formula & system & theory & remark & total spin magnetic moment (q = +2) [μ_B] & shortest bond length of the C atom, to O, charge state +2 [Å] & IAO atomic charge of C for the defect in charge state +2 [e] \\
\hline
interstitial C near the polar-face SiO$_2$/4H-SiC interfaces, model 3 & d = 4.8 Å into a-SiO$_2$, interface 1 (4H-SiC Si face, (0001)), 1O+1Si bonded at charge +2, 1O+2Si bonded at charge -2 & HSE06 hybrid DFT & one site in one model; the defect moves or rebonds away from this site; its depth differs with its charge & 0.00 & 1.109 & 0.34 \\